First-principles data

We ran PBE on cubic LiVCoGe [F-43m, #216] and found that its net magnetization is 0.25 μB/atom. When double perovskite Cs2AgAsCl6 [Fm-3m] is calculated with HSE06, the theoretical Eg is 2.05 eV.